{"compound": "Si4Ge3C", "space_group": "P-43m", "method": "DFT (PBE)", "remark": "doubtful: it includes the strain energy of another functional's geometry", "E_mix (ref. SiGe and SiC, both F-43m) [meV/atom]": 269.4}
{"compound": "Si2GeC", "space_group": "P-4m2", "method": "DFT (PBE)", "remark": "doubtful: it includes the strain energy of another functional's geometry", "E_mix (ref. SiGe and SiC, both F-43m) [meV/atom]": 448.7}
{"compound": "Si4GeC3", "space_group": "P-43m", "method": "SCAN", "E_mix (ref. SiGe and SiC, both F-43m) [meV/atom]": 424.2}